DFT results

a-SiO<sub>2</sub> slab with 4.1 surface OH per nm², reaction [C8H11O2Si]* + Mo(CO)6 → [C8H11O2Si]Mo(CO)5* + CO at a full inhibitor layer of trimethoxy(phenyl)silane (bound by SiPh(OMe)3 + H* → SiC8H11O2* + CH4O; 2.1 per nm²), less one molecule per cell,, A = 1.45 nm² per cell by HSE06-D3(BJ)//r²SCAN+rVV10 (remark: not checked against measurements; one patch of a glass that a learned potential made; the reference layer relaxed to a lower form; the slab has a lower form) -> transition-state energy (relative to the separated reactants) 0.94 eV, activation barrier (from the adsorbed state) 1.83 eV, reaction energy (from the separated reactants to the adsorbed products) 0.37 eV, reaction energy (from the separated reactants to the separated products) 0.58 eV
one adsorbed Ni atom at a B-type step (triangular, {111}-like step face) on Ni(111) by transition-state theory on RPBE (remark: the same calculation in r2SCAN+rVV10 missed its lab check on barriers; the prefactor is assumed, and may be tenfold off) -> rate per path of descending the step by exchange (25 °C) 6.5e+07 s⁻¹, rate per path of descending the step by exchange (100 °C) 5.3e+08 s⁻¹, rate per path of descending the step by exchange (250 °C) 5.9e+09 s⁻¹, rate per path of descending the step by exchange (400 °C) 2.2e+10 s⁻¹